Calculated properties

rhombohedral BiSc₃Te₂ (space group R3̄m) by DFT (r2SCAN) → logarithmic moment ω_log of the Eliashberg spectral function at the r2SCAN level 16.0 meV, r2SCAN product λ⟨ω²⟩ of EPC constant and mean square phonon frequency 83 meV²
tetragonal Sc₄NbN₅ (space group I4/m) by DFT (r2SCAN) → logarithmic moment ω_log of the Eliashberg spectral function at the r2SCAN level 26.3 meV, defect-free London length λL with the r2SCAN functional 53 nm, coherence length ξ of the defect-free superconductor calculated with the r2SCAN functional 82 nm, superconducting gap variation over the Fermi surface (r2SCAN) 129 %, λep⟨(ħω)²⟩ 1032 meV²